Formula  Space group  Case  Theory  Remark  Substitution energy E_sub [eV]
CHfMoN  P3m1, No. 156  Na_Hf defect, 1 in 9  r2SCAN  -  2.60
scandium indium nitride (Sc₂InN₃)  P-3m1, No. 164  C_N defect (next to 6 Sc), 1 in 12  LDA  doubtful: it includes the strain energy of another functional's geometry  4.58
Mo2STe3  P3m1  P substituting for S, 1 in 4  PET-MAD-S 1.6 (machine-learned potential)  doubtful: it includes the strain energy of another functional's geometry  0.98
marcasite-type iron diselenide  Pnnm, No. 58  Sb_Se defect, 1 in 16  PBE  -  0.82